Simulation summary

When the (11-20) surface of GdPdCd (P-62m) is calculated with r²SCAN, the surface energy per unit area is 1.12 J m⁻². We ran r²SCAN on Ca2InN (0001) (#194) and found that its surface energy per unit area is 0.70 J m⁻². When Sc4TiCo5 (001) (#123) is calculated with r²SCAN, the surface energy per unit area is 2.06 J m⁻². We ran r²SCAN on BeHf6N4 (131) (#12) and found that its surface energy per unit area is 1.73 J m⁻². When Tl2ZrTe3 (10-2) (#11) is calculated with r²SCAN, the surface energy per unit area is 0.15 J m⁻². When Ni2SiO4 (100) (#227) is calculated with r²SCAN (remark: may be polar), the surface energy per unit area is 2.17 J m⁻². We ran r²SCAN on Hf2ZrGe2 (211) (#127) and found that its surface energy per unit area is 1.82 J m⁻². We ran r²SCAN+rVV10 on Li2ReBr6 (10-12) (#162) and found that its surface energy per unit area is 0.18 J m⁻². When HfCoGa (11-20) (#189) is calculated with r²SCAN, the surface energy per unit area is 2.19 J m⁻². We ran r²SCAN on NbSi15B8P8 (021) (#5) (remark: may be polar) and found that its surface energy per unit area is 1.57 J m⁻². We ran r²SCAN on spinel MnSc2Se4 (310) and found that its surface energy per unit area is 0.63 J m⁻². We ran r²SCAN on the (110) surface of Ta2Si (I4/mcm) and found that its surface energy per unit area is 3.06 J m⁻². We ran r²SCAN on the (11-3) surface of BiScS2 (P21/m) and found that its surface energy per unit area is 0.41 J m⁻². We ran r²SCAN on the (100) surface of Au2InAl (P21/m) and found that its surface energy per unit area is 0.66 J m⁻². We ran r²SCAN on the (021) surface of MgZn7Te8O32 (C2) and found that its surface energy per unit area is 0.86 J m⁻². We ran r²SCAN on Ca4RuN4 (221) (#2) and found that its surface energy per unit area is 0.79 J m⁻².